YCo2P2 (I4/mmm), -2.4% biaxial strain in the (100) plane by PBEsol+DMFT → calculated E<sub>g</sub> 0.0 eV
Zn<sub>3</sub>S<sub>2</sub>Te (P6<sub>3</sub>mc, no. 186) by r²SCANh → calculated E<sub>g</sub> 1.3 eV
TiN (P-6m2, no. 187) by HISS → calculated E<sub>g</sub> 0.0 eV; vs observed: TiN (rock-salt (B1), Fm-3m): band gap = 0 eV (a metal, no gap)
MnAl (P4/mmm) by PBEsol+SOC → calculated E<sub>g</sub> 0.0 eV
In4BP4As (I-4m2), at 1 GPa by HSE06 → calculated E<sub>g</sub> 0.8 eV
ZrTaSi (P4/nmm) by PBEsol → calculated E<sub>g</sub> 0.0 eV
ZrMgTeO<sub>6</sub> (P312, no. 149), (11-20) in-plane biaxial strain of +3% by LDA → calculated E<sub>g</sub> 2.4 eV
Ga<sub>2</sub>Se<sub>2</sub>Te (I4<sub>1</sub>md, no. 109), -3% strain along [001], no Poisson relaxation by HSE06 → calculated E<sub>g</sub> 2.6 eV
W<sub>2</sub>ScNaO<sub>8</sub> (I-4, no. 82) by r²SCAN0 → calculated E<sub>g</sub> 6.0 eV
Zr2CN (P3m1), on the lattice of Ti2CN by optB88-vdW → calculated E<sub>g</sub> 0.0 eV
CsAlS2 (C2/c), +2.4% uniaxial strain along [010] by sX-LDA → calculated E<sub>g</sub> 3.8 eV
GaTi<sub>5</sub> (Cmmm, no. 65) by HISS → calculated E<sub>g</sub> 0.0 eV
Al<sub>5</sub>AsSb<sub>4</sub> (Imm2, no. 44), under 0.5 GPa pressure by HSE06 → calculated E<sub>g</sub> 1.6 eV
monoclinic NbAlO<sub>4</sub>, (001) in-plane biaxial strain of +2% by PBEsol → calculated E<sub>g</sub> 3.5 eV
BiFr<sub>4</sub>AsN<sub>4</sub> (Fmm2, no. 42) by HSE06 → calculated E<sub>g</sub> 0.6 eV
Ga<sub>2</sub>Na<sub>2</sub>O<sub>2</sub>SSe (Pm, no. 6), (001) in-plane biaxial strain of -1% by GW (G0W0@PBE) → calculated E<sub>g</sub> 4.0 eV
GaCuAuLa (R3m, no. 160) by HSE12s+SOC → calculated E<sub>g</sub> 0.0 eV
Rh<sub>3</sub>Cu (I4/mmm, no. 139) by optB88-vdW → calculated E<sub>g</sub> 0.0 eV
BaGe<sub>2</sub> (I4<sub>1</sub>/amd, no. 141), with the lattice vectors of BaSi<sub>2</sub> by HSE06 → calculated E<sub>g</sub> 0.0 eV; vs observed: unstrained BaGe2 (orthorhombic, Pnma): band gap = 1.0 eV
V<sub>5</sub>Nb (P-3m1, no. 164) by PBEsol → calculated E<sub>g</sub> 0.0 eV
Mo<sub>4</sub>Si<sub>2</sub>CN (P-3m1, no. 164) by HSE06 → calculated E<sub>g</sub> 0.0 eV
TeS (P1) by optPBE-vdW → calculated E<sub>g</sub> 0.9 eV
BaSr2Cd (I4/mmm), on the lattice of BaSr2Zn by HISS → calculated E<sub>g</sub> 0.0 eV
Mo<sub>3</sub>VN<sub>4</sub> (P-6m2, no. 187) by r²SCAN+SOC → calculated E<sub>g</sub> 0.0 eV
GeSi<sub>3</sub> (I-42d, no. 122) by r2SCAN → calculated E<sub>g</sub> 0.8 eV
ScInGa2N4 (P2/m), +2% uniaxial strain along [001] by optB88-vdW → calculated E<sub>g</sub> 0.6 eV
HgGaAlTeS2Se (P1) by r2SCAN → calculated E<sub>g</sub> 1.5 eV
Li<sub>2</sub>Na<sub>2</sub>Cl<sub>3</sub>Br (P4/mmm, no. 123) by r2SCAN → calculated E<sub>g</sub> 6.1 eV
PbZrO3 (P21/m), at 12 GPa by DD-RSH-CAM → calculated E<sub>g</sub> 4.2 eV
Au<sub>2</sub>CaBaP<sub>2</sub> (P-3m1, no. 164) by HISS → calculated E<sub>g</sub> 0.0 eV
LaZrSi (P4/nmm) by optB86b-vdW → calculated E<sub>g</sub> 0.0 eV
Ni2AuZn (Cmmm) by LDA → calculated E<sub>g</sub> 0.0 eV